## Ba3Mg2Sb4 (space group C2/m)
r2SCAN+rVV10 results
averaged Ba self-IFC: 54 N/m
averaged Mg self-IFC: 66 N/m
averaged Sb self-IFC: 78 N/m

## LaZn2PN4 (space group I-42m)
DFT (r2SCAN) results
averaged La self-IFC: 192 N/m
averaged Zn self-IFC: 148 N/m
averaged P self-IFC: 661 N/m
averaged N self-IFC: 289 N/m

## Rb5CuO2Te (space group P4/mmm)
r2SCAN+rVV10 results
averaged Rb self-IFC: 32 N/m
averaged Cu self-IFC: 216 N/m
averaged O self-IFC: 135 N/m
averaged Te self-IFC: 39 N/m

## ordered CaSe0.8S0.2 (space group Immm)
r2SCAN+rVV10 results
averaged Ca self-IFC: 83 N/m
averaged Se self-IFC: 91 N/m
averaged S self-IFC: 81 N/m

## Na5Ho4Si4O16F (space group I-4)
DFT (r2SCAN) results
averaged Na self-IFC: 48 N/m
averaged Ho self-IFC: 256 N/m
averaged Si self-IFC: 764 N/m
averaged O self-IFC: 281 N/m
averaged F self-IFC: 90 N/m

## MgNiSiO4 (space group Pnma)
r2SCAN+U results
averaged Mg self-IFC: 188 N/m
averaged Ni self-IFC: 181 N/m
averaged Si self-IFC: 729 N/m
averaged O self-IFC: 295 N/m

## Mn2Te3O8 (space group C2/c)
r2SCAN+U results
averaged Mn self-IFC: 139 N/m
averaged Te self-IFC: 439 N/m
averaged O self-IFC: 200 N/m

## Ag2ReCl6 (space group R-3)
r2SCAN+rVV10 results
averaged Ag self-IFC: 41 N/m
averaged Re self-IFC: 315 N/m
averaged Cl self-IFC: 96 N/m

## Ca2Ge3O8 (space group C2/m)
DFT (r2SCAN) results
averaged Ca self-IFC: 155 N/m
averaged Ge self-IFC: 436 N/m
averaged O self-IFC: 245 N/m

## chalcophanite (ZnMn3O7·3H2O)
r2SCAN+U+rVV10 results
averaged Zn self-IFC: 135 N/m
averaged Mn self-IFC: 484 N/m
averaged O self-IFC: 346 N/m
averaged H self-IFC: 269 N/m

## Sr2AuN (space group R-3m)
DFT (r2SCAN) results
averaged Sr self-IFC: 95 N/m
averaged Au self-IFC: 29 N/m
averaged N self-IFC: 84 N/m

## vacancy-ordered double perovskite Cs2PtBr6
r2SCAN+rVV10 results
averaged Cs self-IFC: 29 N/m
averaged Pt self-IFC: 333 N/m
averaged Br self-IFC: 77 N/m

## HgZnTe2 (space group Pmn21)
r2SCAN+rVV10 results
averaged Hg self-IFC: 67 N/m
averaged Zn self-IFC: 82 N/m
averaged Te self-IFC: 114 N/m

## Ni2GeSi (space group Pmc21)
DFT (r2SCAN) results
averaged Ni self-IFC: 156 N/m
averaged Ge self-IFC: 177 N/m
averaged Si self-IFC: 148 N/m

## Pr2Sn2O7 (space group Fd-3m)
DFT (r2SCAN) results
averaged Pr self-IFC: 205 N/m
averaged Sn self-IFC: 404 N/m
averaged O self-IFC: 193 N/m

## BaS3 (space group Aea2)
r2SCAN+rVV10 results
averaged Ba self-IFC: 75 N/m
averaged S self-IFC: 132 N/m

## Sr3Ga2O6 (space group I4/mmm)
DFT (r2SCAN) results
averaged Sr self-IFC: 128 N/m
averaged Ga self-IFC: 297 N/m
averaged O self-IFC: 159 N/m

## Sr2RhO4 (space group I4_1/acd)
DFT (r2SCAN) results
averaged Sr self-IFC: 113 N/m
averaged Rh self-IFC: 457 N/m
averaged O self-IFC: 148 N/m

## YScTeO6 (space group P-31c)
DFT (r2SCAN) results
averaged Y self-IFC: 177 N/m
averaged Sc self-IFC: 275 N/m
averaged Te self-IFC: 759 N/m
averaged O self-IFC: 221 N/m

## BaLa2PtO5 (space group P4/mbm)
DFT (r2SCAN) results
averaged Ba self-IFC: 64 N/m
averaged La self-IFC: 196 N/m
averaged Pt self-IFC: 420 N/m
averaged O self-IFC: 150 N/m

## Ag2Ga2Se3S (space group C2)
DFT (r2SCAN) results
averaged Ag self-IFC: 47 N/m
averaged Ga self-IFC: 155 N/m
averaged Se self-IFC: 132 N/m
averaged S self-IFC: 141 N/m

## AlPO4 (space group I-4)
DFT (r2SCAN) results
averaged Al self-IFC: 477 N/m
averaged P self-IFC: 1102 N/m
averaged O self-IFC: 415 N/m

## Rb2PdSe2 (space group Immm)
r2SCAN+rVV10 results
averaged Rb self-IFC: 33 N/m
averaged Pd self-IFC: 162 N/m
averaged Se self-IFC: 103 N/m

## NdCoSi3 (space group I4mm)
DFT (r2SCAN) results
averaged Nd self-IFC: 140 N/m
averaged Co self-IFC: 225 N/m
averaged Si self-IFC: 134 N/m

## ordered Mg0.2Cd0.8S (space group R3m)
r2SCAN+rVV10 results
averaged Mg self-IFC: 105 N/m
averaged Cd self-IFC: 101 N/m
averaged S self-IFC: 129 N/m

## Cs2RbFe(CN)6 (space group P21/c)
DFT (r2SCAN) results
averaged Cs self-IFC: 21 N/m
averaged Rb self-IFC: 37 N/m
averaged Fe self-IFC: 500 N/m
averaged C self-IFC: 703 N/m
averaged N self-IFC: 608 N/m

## BaTiOF4 (space group Pbcm)
DFT (r2SCAN) results
averaged Ba self-IFC: 85 N/m
averaged Ti self-IFC: 450 N/m
averaged O self-IFC: 229 N/m
averaged F self-IFC: 110 N/m

## TiGeO4 (space group I-4m2)
DFT (r2SCAN) results
averaged Ti self-IFC: 412 N/m
averaged Ge self-IFC: 392 N/m
averaged O self-IFC: 258 N/m

## SrMn6O11 (space group Cmc2_1)
r2SCAN+U results
averaged Sr self-IFC: 78 N/m
averaged Mn self-IFC: 339 N/m
averaged O self-IFC: 197 N/m

## PrCr2Si2C (space group P4/mmm)
DFT (r2SCAN) results
averaged Pr self-IFC: 150 N/m
averaged Cr self-IFC: 200 N/m
averaged Si self-IFC: 141 N/m
averaged C self-IFC: 197 N/m

## RbLiS (space group P4/nmm)
DFT (r2SCAN) results
averaged Rb self-IFC: 37 N/m
averaged Li self-IFC: 41 N/m
averaged S self-IFC: 65 N/m

## LiCoF4 (space group P2_1/c)
r2SCAN+U results
averaged Li self-IFC: 46 N/m
averaged Co self-IFC: 366 N/m
averaged F self-IFC: 129 N/m